* Hf₀.₅Zr₀.₅O₂ (polar orthorhombic, Pca2_1) with Al on 6.25% of cation sites and O-site vacancies of which 1.56% of O sites are compensating and 3.12% uncompensated, zero stress, one Hf₁₅Zr₁₅Al₂O₆₁ SQS supercell, coherent switching path through the t-phase: PBEsol (remark: not checked against measurements) polarization switching barrier 64.7 meV per formula unit, energy offset of the reversed-polarization state from the starting state, without dopant migration 54.8 meV per formula unit, half of the polarisation reversal 2P_s along the c-axis 51.9 μC/cm2